DFT results

Formula & Space group & Method & Result \\
\hline
tetragonal Dy₂Au₂Sn & #136 & DFT-r2SCAN & color coordinate L* 82; color coordinate a* -1; CIE 1976 b* coordinate 3; CIELAB chroma 3 \\
Y2ScAlO & P4/mmm & DFT-r2SCAN & real permittivity ε′ at 633 nm -0.69; ε″(633 nm) 28 \\